Computed values

[HSE06 on r2SCAN geometries] InGaZnO₄ with an amorphous structure, Zn atom (neighbours O at 2.04, 2.06, 2.14 and 2.25 Å; H at 1.80 Å; nearest metal Zn at 2.74 Å; 1.8 Å from the defect) at an O vacancy holding one H (charge +1; as H on metal; the missing O was bonded to 1 In and 3 Zn; nearest metals Zn at 1.9 Å, Zn at 2.0 Å, In at 2.0 Å, Zn at 2.8 Å and Zn at 3.3 Å) (remark: such values missed their lab check; a learned potential made the glass; includes a lasting rearrangement of the glass; the sign means little, as η is near 1): ⁶⁷Zn quadrupole coupling constant (C_Q) = 18.1 MHz, asymmetry parameter of the nuclear quadrupole interaction = 0.90
[LAK on r2SCAN geometries] amorphous In-Ga-Zn oxide (In:Ga:Zn = 1:3:6), Zn atom (bonded to 4 O; 3.91 Å from the defect) at an O vacancy holding two H (charge +2; as one H on metal and a hydroxyl; the missing O was bonded to 1 In, 1 Ga and 2 Zn; nearest metals Ga at 1.9 Å, Zn at 2.0 Å, Zn at 2.2 Å, In at 3.1 Å and Ga at 3.5 Å) (remark: such values missed their lab check; a learned potential made the glass): ⁶⁷Zn quadrupole coupling constant (C_Q) = 18.8 MHz
[LAK on r2SCAN geometries] amorphous ternary oxide containing gallium and zinc in a mole ratio of 1 to 5, Zn atom (bonded to 4 O at 1.96 to 2.02 Å), defect-free, melt-quenched sample 2 (remark: such values missed their lab check; a learned potential made the glass): ⁶⁷Zn quadrupole coupling constant (C_Q) = -14.4 MHz